Calculated properties

At the r²SCAN-D4//ωB97X-D3(BJ) level, the TeOCl$_2$⁻ + O dissociation channel of electron attachment to an isolated TeO$_2$Cl$_2$ molecule (remark: not checked against measurements) shows a thermochemical threshold at 0 K of -0.69 eV.

At the r²SCAN-D4/SMD//B3LYP-D4 level, the aqueous Sc(OH)$_2$(H$_2$O)-OSc(OH)$_2$(H$_2$O) + H$_2$O$_2$ reaction (Sc–O cleaved, etchant O–O bond preserved, Sc$_2$O$_3$ cluster model) (microsolvated by 3 extra waters, 1 mol/L etchant, metal binds the entering ligand first) (remark: this method missed its lab check; includes the metal's uptake of water; the metal may hold too few waters; forms with a further bridge, which can be much lower, were left out) shows a ΔG(separated reactants → reactant complex) at 25 °C of -65.5 kJ/mol, a Gibbs energy of activation Δ‡G for TS1 measured from the isolated reactants (formation of the Sc-O bond, 25 °C) of -45.4 kJ/mol, a relative Gibbs energy of intermediate 1 (bond intact, new group other than H2O on the metal center, 25 °C, separated reactants = 0) of -68.7 kJ/mol, a Gibbs free energy of the second transition state (H transfer) relative to the separated reactants at 25 °C of -66.7 kJ/mol, a ΔG(IM2) relative to isolated reactants (bond unbroken, new metal-bound group other than H₂O, T = 25 °C) of -88.7 kJ/mol and a ΔG(TS3, Sc–O cleavage) vs. separated reactants at 25 °C of -49.9 kJ/mol.

According to RPBE//rev-vdW-DF2, Al(N(CH$_3$)$_2$)Cl on the Al-terminated Al$_3$Ti(110) surface (remark: the same calculation in rev-vdW-DF2 missed its lab check) has a formation energy w.r.t. Al(s) + CH$_4$(g) + NH$_3$(g) + HCl(g) + H$_2$(g) of -0.03 eV.

According to rev-vdW-DF2//r²SCAN+rVV10, Si(110), with one H on each top Si atom, after adsorbing 0.8 HCl per nm² (1.25 nm² cell) (remark: a rebuilt layer, which a real surface needn't reach; r2SCAN+rVV10 missed its lab check on level shifts) has a shift of the vacuum level from the unmodified surface, relative to the potential deep in the slab of 0.20 eV.

At the rev-vdW-DF2 level, CH$_2$OH* dissociation to CHOH* + H* on the RhAl(110) surface exposing both Al and Rh (remark: this method missed its lab check) shows an activation energy from the adsorbed reactant of 0.65 eV.

At the rev-vdW-DF2 level, cyclo[C(CH3)CH2CH2CHCH] adsorbed on Sc/Si-terminated ScSi(010) (axes c < a < b) (remark: the program warned about an electronic state) shows a shortest adsorbate-to-substrate C–Sc bond distance of 2.45 angstrom and a max. C-C bond length (adsorbate) of 1.55 angstrom.

At the r2SCAN level, the asymmetric 55° GB in hcp Ru with ($\bar{1}$1 7 4 1) of one grain parallel to ($\bar{3}$ 4 $\bar{1}$ $\bar{6}$) of the other shows a r$_{max}$ of the interstitial voids (to the nearest nucleus) of 2.15 angstrom.

According to PBE0-D3(BJ)//ωB97X-D3(BJ), the gas-phase dissociative ionization e⁻ + iPrNH2 → CH3CHNH2 + CH3⁺ + 2 e⁻ (parent molecule: isopropylamine) has a thermochemical threshold at 0 K of 13.33 eV.